In the lab, SrPd2 (Fd-3m) shows a density of 8.474 g/cm³ (Cu2Mg type (C15)) and a = 7.81 Å (MgCu2 type). GGA-PBEsol predicts that C15 SrPd<sub>2</sub> has a density of 8.471 g/cm³, a mean distance to the nearest neighbour of 2.909 Å, a lattice constant a of 7.781 Å and a mean distance from the Pd site to its 6 nearest neighbours of 2.751 Å. GGA-PBEsol gives ordered Ti<sub>0.5</sub>Zr<sub>0.5</sub>N (P-6m2) a density of 6.583 g/cm³, a mean distance to the nearest neighbour of 2.175 Å, a lattice constant a of 3.045 Å, a lattice constant c of 5.249 Å and a mean distance from the Ti site to its 6 nearest neighbours of 2.156 Å. GGA-PBE gives Ge<sub>2</sub>SiC (R3m) (at 8 GPa) a density of 5.251 g/cm³, a mean distance to the nearest neighbour of 2.055 Å, a shortest distance from Ge to its first shell of neighbours of 2.087 Å, a longest distance from Ge to its first shell of neighbours of 2.947 Å and a change in volume of -9.893 %. GGA-PBE predicts that V<sub>2</sub>CO (P-6m2) has a density of 5.907 g/cm³, a mean distance to the nearest neighbour of 2.091 Å, a lattice constant a of 2.770 Å, a lattice constant c of 5.496 Å and a mean distance from the V site to its 6 nearest neighbours of 2.109 Å. GGA-PBEsol gives C2GeSi5 (Cm) a density of 3.267 g/cm³, a mean distance to the nearest neighbour of 1.905 Å, a lattice constant a of 7.085 Å, a lattice constant b of 7.034 Å, a lattice constant c of 4.839 Å and a β of the conventional cell of 92.11 °. GGA-PBEsol predicts that SrCaScTcO6 (F-43m) has a density of 4.930 g/cm³, a mean distance to the nearest neighbour of 2.105 Å, a lattice constant a of 7.904 Å and a mean distance from the Tc site to its 6 nearest neighbours of 1.918 Å. GGA-PBE predicts that BaMgBi2Sb2 (Cm) has a density of 6.671 g/cm³, a mean distance to the nearest neighbour of 3.111 Å, a lattice constant a of 10.66 Å, a lattice constant b of 4.290 Å, a lattice constant c of 9.702 Å and a β of the conventional cell of 112.5 °. GGA-PBE predicts that In<sub>2</sub>GaN<sub>3</sub> (P3m1) has a density of 6.445 g/cm³, a mean distance to the nearest neighbour of 2.071 Å, a lattice constant a of 3.455 Å, a lattice constant c of 8.507 Å and a mean distance from the N site to its 4 nearest neighbours of 2.121 Å. GGA-PBEsol gives Ni<sub>3</sub>SO<sub>6</sub> (R3) (remark: not the ground state) a density of 5.607 g/cm³, a mean distance to the nearest neighbour of 1.787 Å, a lattice constant a of 4.873 Å, a lattice constant c of 13.14 Å and a mean distance from the S site to its 6 nearest neighbours of 1.717 Å. GGA-PBEsol gives LaYGa<sub>2</sub>O<sub>6</sub> (I-42m) a density of 6.836 g/cm³, a mean distance to the nearest neighbour of 2.043 Å, a lattice constant a of 5.389 Å, a lattice constant c of 7.749 Å and a mean distance from the Ga site to its 6 nearest neighbours of 1.961 Å. GGA-PBE gives Ga4SbAs3 (I-42m) a density of 5.138 g/cm³, a mean distance to the nearest neighbour of 2.517 Å, a lattice constant a of 5.872 Å, a lattice constant c of 11.72 Å and a mean distance from the Sb site to its 4 nearest neighbours of 2.648 Å. DFT-LDA predicts that SrAg<sub>2</sub>Al<sub>2</sub> (I4/mmm) has a density of 5.655 g/cm³, a mean distance to the nearest neighbour of 2.748 Å, a lattice constant a of 4.540 Å, a lattice constant c of 10.18 Å and a mean distance from the Al site to its 5 nearest neighbours of 2.591 Å.